Calculated properties

Compound	Symmetry	System	Theory	Remark	Result
zinc-blende GeSi	F-43m	interstitial H, with the pure elements as reservoirs	DFT-HSE06	not checked against measurements	formation energy ΔE_f with the Fermi level at the center of the bandgap 1.49 eV; energetically most favorable charge state, Fermi level halfway between VBM and CBM -1 e; formation energy E_f of the defect with charge +1 for a Fermi level at the top of the valence band 1.05 eV; formation energy E_f of the defect with charge -1 for a Fermi level at the top of the valence band 2.04 eV
rutile cell of 8 TiO2 formula units in which 1 Mg and 1 W occupy Ti sites	-	lowest-energy configuration found, relaxed to zero stress, space group P1, parent rutile axes with a ≤ b	DFT (LDA)	the same calculation in r2SCAN+rVV10 missed its lab check; the cell is polar, so this may be a frozen ferroelectric's response; undoped rutile TiO2 comes out much too soft	wavenumber of the soft transverse optical phonon polarised along a 17 cm-1; frequency of the soft mode polarized along b 17 cm-1; polar soft-mode frequency ω_SM along c 120 cm-1; fraction of the a-axis ionic permittivity due to the soft mode 0.62; b-axis soft-mode contribution normalized to the b-axis ionic dielectric constant 0.69; relative contribution of the soft mode to the lattice dielectric constant along c 0.16
polar dissociation of an isolated YOF molecule to YO⁺ and F⁻ by electron impact	-	-	CCSD(T)//ωB97X-D3(BJ)	not checked against measurements	thermochemical reaction threshold ΔE(0 K) 8.65 eV
PtAl	P213	free-standing 0.56 nm thick (111) film, 8 atomic layers, unlike faces with the top one Pt-terminated and cut 0.87 Å above the next Al layer	RPBE on rescaled r2SCAN geometries	-	N(E_F) 0.416 states/(eV atom)
N2 adsorbed on bare α-quartz SiO2(0001), closed by siloxane bridges	-	coverage 0.70 per nm², intact	r2SCAN+rVV10	-	shortest nonbonded N···O distance between adsorbate N and surface O 3.17 Å; largest change in N–N bond distance upon adsorption 0.000 Å
H atom transfer from adsorbed CH2OH to the Si-terminated NbSi2(10-12) surface, leaving CHOH*	-	-	RPBE//rev-vdW-DF2	-	energy barrier for the surface reaction from the adsorbed initial state 0.96 eV
MoF6 on chlorinated rutile TiO2(110) (2.6 terminal Cl and 2.6 bridging Cl per nm²)	-	coverage 0.87 × 10¹⁴ cm⁻², molecular state	ωB97M-V//r2SCAN+rVV10	not checked against measurements; depends on the slab's thickness	E_ad (negative values indicate attraction to the surface) -0.82 eV
Ti single atom + 2 V_S (adjacent, both top layer) in free-standing 1H-MoS2 monolayer	-	-	rev-vdW-DF2 on r2SCAN+rVV10 geometries	not checked against measurements; from below, a trap on the path costs more to leave	energy barrier for penetration through the sheet from above, measured from the landing site 3.06 eV; energy barrier for penetration through the sheet from below, measured from the landing site 0.93 eV